Calculated properties

When Rb2MgGeS4 in I-42m is calculated with PBEsol+D3, the V/N is 24.4 A^3/atom.

When Rb2CaMgSb2 in P-4m2 is calculated with PET-MAD-S 1.6 (machine-learned potential), the V/N is 37.2 A^3/atom.

We ran DFT-r2SCAN on Sc5Ag4Cd in P4/mmm and found that its V/N is 20.3 A^3/atom.

When Ga4AlBP6 in P3m1 is calculated with DFT-r2SCAN, the V/N is 18.9 A^3/atom.